We ran HSE06 on r2SCAN geometries on an In atom (bonded to 4 O and 1 H; to 5 O without the defect; 1.77 Å from the defect) at an O vacancy holding two H (charge 0; as two H on metals; the missing O was bonded to 2 In and 2 Zn; nearest metals Zn at 1.8 Å, In at 2.2 Å, In at 2.4 Å, Zn at 3.0 Å and Ga at 3.4 Å) in amorphous In-Ga-Zn-O (In:Ga:Zn = 1:1:2) (remark: such values missed their lab check, which had only other elements; a learned potential made the glass) and found that its C_Q(¹¹⁵In) is 144 MHz.

When an In atom (bonded to 5 O; 3.18 Å from the defect) at an O vacancy (charge +2; the missing O was bonded to 2 In and 2 Zn; nearest metals Zn at 2.2 Å, Zn at 2.4 Å, In at 2.5 Å, In at 2.7 Å and Ga at 2.9 Å) in amorphous In-Ga-Zn-O (In:Ga:Zn = 2:1:1) is calculated with HSE06 on r2SCAN geometries (remark: such values missed their lab check, which had only other elements; a learned potential made the glass; includes a lasting rearrangement of the glass; the sign means little, as η is near 1), the C_Q(¹¹⁵In) is 283 MHz.